Cl_O defect in a-In-Zn-O (In/Zn = 1/1), site average; HISS (remark: a learned potential made the glass; not checked against measurements; the sites that gave a value needn't be typical; some of the neutral vacancies are shallow in r2SCAN, and may ionise in a larger cell); Fermi level, counted upwards from the conduction band minimum, at which the ion takes two electrons and parts into a neutral O vacancy and a distant ion (charge +1) 0.61 eV
Cl_O in a-InGaZnO4, O site with Ga–O = 1.82 Å and In–O = 2.10, 2.11 Å before defect formation; HSE06 (relaxed in HSE06) (remark: a learned potential made the glass; not checked against measurements; one site in one model); Fermi level, counted upwards from the conduction band minimum, at which the ion takes two electrons and parts into a neutral O vacancy and a distant ion (charge +1) 0.73 eV